Ge3Si3N8 (#6); LDA; calculated band-gap energy 3.4 eV
Ca3ZrCAs2 (P-6m2); MACE-MPA-0 (machine-learned potential) (remark: without LO-TO splitting); highest-frequency Γ mode without LO–TO splitting 387 cm⁻¹
Ga4Se3S (#156); PET-OMat-S+D3(BJ) (machine-learned potential); elastic tensor component C44 8.72 GPa
VS2, freestanding sheet, +3% uniaxial strain in its plane, at right angles to a shortest lattice vector, other dimensions held; revPBE; lowest zone-center optical phonon frequency (negative if imaginary) 163.3 cm⁻¹
TiS2 (#164), +3% biaxial strain in the (0001) plane, other dimensions held; GFN1-xTB (tight binding) (remark: doubtful: it relaxed to a cell whose proportions differ from the given one's by over 8%); near-Fermi-level density of states (DOS, window half-width ≈ 0.2 eV) 0.446 states/eV per atom; average electron speed at the Fermi level 0.959 10⁵ m/s; energy difference ΔE with respect to the unstrained lattice 12.98 meV atom⁻¹; average in-plane stress (σ_xx + σ_yy)/2 (tensile > 0) 3.660 GPa
VSn2S3Se3 (#156), -3.6% uniaxial strain along [1-100]; PBE+D3(BJ); near-Fermi-level density of states (DOS, window half-width ≈ 0.2 eV) 0.211 states/eV per atom; spin polarization around the Fermi energy 69.88 %; maximum local spin moment 1.219 μB; energy difference ΔE with respect to the unstrained lattice 9.419 meV atom⁻¹; σ_uniaxial (tensile > 0) -3.802 GPa
HfVS2Se2, freestanding sheet; AM05; total magnetic moment per atom 0.2 μB/atom
BeTiCTe (I212121); r2SCAN; volumetric mass density 4.510 g/cm3; average nearest-neighbor distance 2.032 Å; unit-cell edge length a 4.705 Å; b 4.878 Å; c-axis length 12.61 Å; ⟨d⟩ from the Ti site to its 2 NNs 1.991 Å